Computed values

Task: estimate the anisotropic Eliashberg theory in r2SCAN result for Ti4SiN3 (P6_3/mmc, #194).
Answer: superconducting transition temperature from anisotropic Eliashberg theory in r2SCAN, including any correction for spin-orbit coupling 7.1 K

Task: estimate the r2SCAN+U result for Ta4Cu2O11 (P2_12_12_1, #19).
Answer: four-phonon contribution to the total scattering rate of heat-carrying phonons at 300 K (BTE, r2SCAN+U) 20.8 %

Q: What does r2SCAN meta-GGA give for AuCuSiTe3 (Cm, #8)?
A: The shear elastic modulus is 23 GPa and the elastic modulus (E) is 60 GPa.

Q: What does r2SCAN+U give for RuFeCs4O6 (P2/c, #13)?
A: The V/N is 20.1 Å³ per atom.

Q: What does r2SCAN+D4 give for stibnite-type Bi2S3?
A: The net magnetic moment μ is 0.00 μB/atom.

Q: What does r2SCAN meta-GGA give for Al2BeGeAs4 (I-42m, #121)?
A: The bulk modulus B0 is 75 GPa.

Task: estimate the r2SCAN+rVV10 result for ordered CdSb0.5As0.5 (P2_12_12_1, #19).
Answer: bulk modulus B0 54 GPa

Task: estimate the r2SCAN meta-GGA result for the C49-TiSi2(101) surface.
Answer: specific surface energy 1.72 J m-2